Computed values

Crystal, Case, Functional, Cl-In distance at the transition state (a bond that the reaction forms) [Å], H-F distance at the transition state (a bond that the reaction forms) [Å], H-Cl distance at the transition state (a bond that the reaction breaks) [Å], "F-In distance at the transition state (a bond that the reaction breaks, shorter of two) [Å]", "F-In distance at the transition state (a bond that the reaction breaks, longer of two) [Å]", Lower bound on the transition state's imaginary frequency [cm-1]
(011̄2) surface of InF₃, "ligand transfer F* + HCl → Cl* + HF, which hands Cl to a top In atom (originally bonded to 6 F), surface area of 1.17 nm² per cell", r²SCAN+rVV10, 2.81, 1.67, 1.31, 2.07, 2.41, 74